Simulation summary

| Formula | Case | Theory | Remark | Result |
|---|---|---|---|---|
| Sc-doped polar orthorhombic Hf0.5Zr0.5O2 (Pca2₁) with Sc on 6.25% of cation sites and charge-compensating vacancies on 1.56% of O sites | (001) film, +1% biaxial strain, Hf15Zr15Sc2O63 SQS cell, homogeneous polarization switching via Pbcm with O crossing the cation planes | r2SCAN+rVV10 | - | volume per cation site at the transition state 33.12 Å³; calculated electronic band gap (at the transition state) 3.78 eV |
| hydroxylated α-quartz SiO2(0001) (9.7 geminal silanols/nm²) | ordered monolayer of the aminosilane C8H21NSi (O-H* + R-SiMe2(NMe2) → O-SiMe2R* + HNMe2, R = butyl), 1.95 molecules/nm², 2 per cell | optB88-vdW on rev-vdW-DF2 geometries | not checked against measurements | grafting energy per molecule from the vapour onto the ungrafted surface (favourable when negative) -1.07 eV |